Simulation summary

BiPbLi$_{2}$ [Fm$\bar{3}$m], compare: mixture; RPBE; volume in RPBE 24.30 Å³ per atom; formation energy in RPBE -0.327 eV per atom